Computed values

[r²SCAN] MoCrMn (Imma): site moments (Mo) = 0.12 μB, site moments (Cr) = -0.78 μB, site moments (Mn) = 2.25 μB
[r²SCAN] VTaGe (P4/nmm): sizes of spin moments (with spin-orbit coupling, V) = 0.52 μB
[r²SCAN + SOC] RbLiLu2O4 (Cmcm): valence spin splitting = 0.00 meV, valence spin splitting coefficient α = 0.00 eV Å, conduction spin splitting = 0.00 meV, conduction spin splitting coefficient α = 0.00 eV Å
[r²SCAN] Fe6YAs4 (P-6m2): nearest neighbours (Fe–As) = 2.39 Å, nearest neighbours (Fe–Fe) = 2.50 Å, nearest neighbours (Y–As) = 2.91 Å